Simulation summary

[DFT-r2SCAN] Cs3Sr(BO3)2 (space group P-3m1): bare conduction-electron plasma energy E_p = 0.67 eV, lowest principal unscreened plasma frequency = 0.13 eV, lowest-energy plasmon = 0.44 eV, above-plasmon transparency window width = 0.35 eV, solar-weighted absorptance of an optically thick sample = 92 %, T_lum (film thickness 10 nm) = 99 %
[DFT-r2SCAN] Sc₂PtSi (space group Amm2): bare conduction-electron plasma energy E_p = 3.63 eV, lowest principal unscreened plasma frequency = 1.60 eV, lowest-energy plasmon = 14.54 eV, quasi-static Q_LSPR (−ε_1/ε_2) at 633 nm = 0.02, solar-weighted absorptance of an optically thick sample = 44 %, T_lum (film thickness 10 nm) = 25 %